Computed values

* MnPdPt₂O₆ (manganese palladium platinum oxide) [P2/m, monoclinic]: Boltzmann equation in the hybrid HSE06 share of the lattice thermal conductivity that is tunnelling between modes at 300 K by the Boltzmann equation in HSE06 0.59 %, mean width of the phonons, as a share of their frequency, at 300 K by the Boltzmann equation in HSE06 0.92 %
* Te₂Se [P2₁/c, monoclinic], temperature: 300, bands: hse06, carriers: holes, doping: 19: r2SCAN's bands fitted to HSE06's (with spin-orbit coupling) band gap of the bands used, in HSE06 with spin-orbit coupling 1.15 eV
* SrCuF₄ (strontium copper fluoride) [I4/mcm, tetragonal]: r2SCAN+U shear modulus 27 GPa, Young's modulus 73 GPa
* intermetallic LiCu₂ [Fd-3m, cubic]: r2SCAN shear modulus 40 GPa, Young's modulus 104 GPa